Simulation summary

| Crystal | Symmetry | Case | Method | Result |
|---|---|---|---|---|
| MgCd2Zn2S5 | Cm | - | HISS+SOC | calculated lowest direct band-gap energy E_dir 3.325 eV; hole effective mass (harmonic mean over directions) 0.536 m_0 |
| Ta₂MnCuPt₁₂ | I4/mmm | - | SevenNet-0 (machine-learned potential) | bulk modulus 233 GPa |
| Mg₃SnSTeSe₂ | Cm | - | WC | hole effective mass (harmonic mean over directions) 0.433 m_0; ΔE_mix vs. Cm Mg₃SnSSe₃ and Cm Mg₃SnSTe₃ 12.59 meV/atom |
| Fe₃Co₂Ni | P4mm | (110) facet, 5.2 Å thin film | PBEsol | net magnetic moment μ 2.1 μ_B/atom |
| ZnWO4 | P2/c | Cd substituting for Zn, 1 in 4 | r²SCAN | cell parameter a 4.750 Å; cell parameter along the b axis 5.791 Å; length of lattice vector c 4.957 Å; ⟨d⟩ from the doped site to its 6 NNs 2.236 Å; atomic volume change ΔΩ/Ω0 3.717 % |
| LaCu₂ | I4₁/amd | (110) facet, 12.7 Å thin film | PET-OMAD-S (machine-learned potential) | specific surface energy 0.7 J/m2 |
| MoNiAu₂ | P4mm | neutral Ni-on-Au antisite (Ni_{Au}) (next to 8 Au and 4 Ni), pure-element reservoirs, 32-atom supercell | r²SCAN | E_form 0.3 eV |
| Ta₃Al₂C | P4₁32 | F substitutional on C (F_{C}), sublattice concentration 1/4 | N12 | substitution energy E_sub 0.7 eV |